Calculated properties

When the reaction Ru(dmpd)2* → Ru(dmpd)* + dmpd* on Ru(0001) precovered with 7.5 NH per nm² (1.59 nm² cell, dmpd: 2,4-dimethylpentadienyl) is calculated with RPBE//rev-vdW-DF2 (remark: the layer has a lower arrangement that the search missed; the saddle has no imaginary mode on a rigid slab; the saddle is mainly another motion than the bond's breaking), the apparent activation barrier, referenced to the gas-phase reactant is 4.51 eV.